rhombohedral Ca₂S (space group R-3m), neutral Ca vacancy (V_Ca) (3-fold site), 24-atom host supercell, Ca-rich regime
functional: r2SCAN-L
remark: doubtful: it includes the strain energy of another functional's geometry
formation energy: 1.62 eV

trigonal WMo₅N₃ (space group P3m1), neutral Mo-on-W antisite defect (Mo_W), 36-atom cell, chemical potentials of the pure elements
functional: DFT-r2SCAN
formation energy: -0.25 eV

hexagonal Hf₅Pt₃ (space group P6₃/mcm), neutral Hf-on-Pt antisite defect (Hf_Pt), 32-atom host supercell, Pt-rich regime
functional: DFT-r2SCAN
formation energy: 5.15 eV

Cd2ZnSeTe2 (space group I-4m2), neutral Te-on-Se antisite, 30-atom cell, from the pure elements
functional: DFT-HSE06
remark: doubtful: it includes the strain energy of another functional's geometry
formation energy: 0.38 eV